Calculated properties

| Formula | Symmetry | Theory | Result | experiment |
|---|---|---|---|---|
| Nb₂Ni | P4/nmm, #129 | DFT (r2SCAN) | ρ_calc 8.704 g cm⁻³; ⟨d_NN⟩ 2.667 angstrom; cell parameter a 3.222 angstrom; lattice parameter c 8.986 angstrom; average distance from the Ni site to its 14 nearest neighbors 2.823 angstrom | - |
| BeHg₃Se₂Te₂ | Cmm2, #35 | DFT (r2SCAN) | ρ_calc 7.354 g cm⁻³; ⟨d_NN⟩ 2.488 angstrom; cell parameter a 8.661 angstrom; lattice constant b 8.777 angstrom; lattice parameter c 6.083 angstrom; average distance from the Be site to its 4 nearest neighbors 2.381 angstrom | - |
| C23H11F5Se2S2 | P-1 | rVV10 | ρ_calc 2.003 g cm⁻³; ⟨d_NN⟩ 1.291 angstrom; lattice constant b 10.31 angstrom; average distance from the Se site to its 2 nearest neighbors 2.008 angstrom | - |
| Ru₂Si | P6₃/mmc, #194 | DFT (r2SCAN) | ρ_calc 9.672 g cm⁻³; ⟨d_NN⟩ 2.481 angstrom; cell parameter a 4.153 angstrom; lattice parameter c 5.291 angstrom; Ru-site bond distance averaged over the first neighbor shell 2.683 angstrom | Ru2Si (orthorhombic, Pnma): density 9.75 g/cm³ |
| CaMgZr2O6 | Pmn21 | DFT (r2SCAN) | ρ_calc 4.667 g cm⁻³; ⟨d_NN⟩ 2.094 angstrom; cell parameter a 7.916 angstrom; lattice constant b 5.657 angstrom; lattice parameter c 5.448 angstrom; average distance from the Zr site to its 6 nearest neighbors 2.103 angstrom | - |
| Cs₂In₃I₂Br₃ | C2/m, #12 | hybrid DFT (HSE06) | ρ_calc 4.010 g cm⁻³; ⟨d_NN⟩ 3.397 angstrom; cell parameter a 18.06 angstrom; lattice constant b 4.919 angstrom; lattice parameter c 12.75 angstrom; conventional-cell β 126.2 degrees | - |
| Cu₃Ga₂Sb | P4/mmm, #123 | DFT (r2SCAN) | ρ_calc 7.985 g cm⁻³; ⟨d_NN⟩ 2.649 angstrom; cell parameter a 3.110 angstrom; lattice parameter c 9.712 angstrom; average distance from the Ga site to its 12 nearest neighbors 2.736 angstrom | - |
| Cs₂In₂Bi₂S | I4/mmm, #139 | DFT (r2SCAN) | ρ_calc 5.610 g cm⁻³; ⟨d_NN⟩ 3.012 angstrom; cell parameter a 5.493 angstrom; lattice parameter c 18.55 angstrom; average distance from the In site to its 2 nearest neighbors 2.747 angstrom | - |
| Ru₆CoNi₃ | P4mm, #99 | DFT-PBEsol | ρ_calc 11.44 g cm⁻³; ⟨d_NN⟩ 2.562 angstrom; cell parameter a 2.596 angstrom; lattice parameter c 18.12 angstrom; average distance from the Ru site to its 12 nearest neighbors 2.593 angstrom | - |
| Re₃Si | Fm-3m, #225 | DFT (r2SCAN) | ρ_calc 17.36 g cm⁻³; ⟨d_NN⟩ 2.632 angstrom; cell parameter a 6.077 angstrom; average distance from the Re site to its 8 nearest neighbors 2.632 angstrom | - |
| Tl3CdBi | P21/m | DFT-PBEsol | ρ_calc 11.12 g cm⁻³; ⟨d_NN⟩ 3.245 angstrom; cell parameter a 5.146 angstrom; lattice constant b 5.050 angstrom; lattice parameter c 11.03 angstrom; conventional-cell β 103.1 degrees | - |
| AuIF₆ | Fm-3m, #225 | DFT-PBEsol | ρ_calc 4.311 g cm⁻³; cell parameter a 8.770 angstrom; minimum pair distance r_min around Au sites 2.367 angstrom | - |